At the r²SCAN on r²SCAN+rVV10 geometries level, an N atom (in C2H6NSb; bonded to 2 C and Sb) of the adsorbed product of the step O-Sb(NMe2)2* + H → O-Sb(NMe2)* + HNMe2 (earlier: Sb(NMe2)3 binds at O-H and loses NMe2 as HNMe2) on α-cristobalite SiO2(101) with 4.9 single silanols per nm² (coverage 0.61 per nm²) (remark: the product may have lower forms; less sure, as electrons probably drifted into a level that the hole pulls down) shows a Bader charge of N (with the core hole, counting its charge) of -1.20 e, a local spin moment of N (with the core hole) of 0.02 μB and an adsorbate's gain of Bader electrons with the core hole (which overstates the charge transfer) of 0.14.

According to PBEsol (partly with r²SCAN force constants) + T-matrix and Boltzmann transport, substitutional strontium on the zinc site in indium gallium zinc oxide (#160) (direction-averaged, ordered cell, neutral charge state) (remark: the same calculation in r2SCAN missed its lab check; the real, disordered material conducts heat much less well) has a lattice thermal conductivity at 300 K (1e17 defects/cm³) of 22.7 W/(m K), a lattice thermal conductivity at 300 K (1e18 defects/cm³) of 22.5 W/(m K), a lattice thermal conductivity at 300 K (1e19 defects/cm³) of 20.9 W/(m K), a lattice thermal conductivity at 300 K (1e20 defects/cm³) of 15.3 W/(m K) and a lattice thermal conductivity at 300 K (1e21 defects/cm³) of 7.98 W/(m K).